DFT results

When an O atom (of a hydroxyl; neighbours Ga at 1.96 Å (which has 6 O), In at 2.14 Å (5 O); H at 0.981 Å; 0.98 Å from the defect) at an O vacancy holding two H (charge +2; as one H on metal and a hydroxyl; the missing O was bonded to 2 In and 1 Ga; nearest metals Ga at 1.7 Å, In at 2.3 Å, In at 2.9 Å, In at 3.3 Å and Zn at 3.4 Å) in amorphous 3:1:1 indium-gallium-zinc oxide is calculated with LAK on r²SCAN geometries (remark: such values missed their lab check; a learned potential made the glass; includes a lasting rearrangement of the glass), the ¹⁷O QCC (C_Q) is 6.15 MHz and the EFG asymmetry parameter η is 0.81. When the band of the torsion of CH3 bonded to C (2 modes per cell) at the reacting site before the step O-SiH2(NHtBu)* + H2O → O-SiH2(OH)* + tBuNH2 (earlier: SiH2(NHtBu)2 binds at O-H and loses NHtBu as tBuNH2) on a-InGaZnO$_4$ terminated by OH at an areal density of 6.9 nm⁻² (computational cell 1.2 nm² in area) is calculated with r²SCAN+rVV10 (remark: such values missed their lab check in r2SCAN+rVV10; one small patch, and a learned potential made the glass), the harmonic wavenumber of the lowest mode in the band is 304 cm^-1 and the max. harmonic freq. in the band is 314 cm^-1.